First-principles data

Ag₃SnP₇ (P2₁/m); HSE06; theoretical least direct gap: 1.22 eV
Pt₂SeS (P4̄m2); HSE06; theoretical least direct gap: 1.48 eV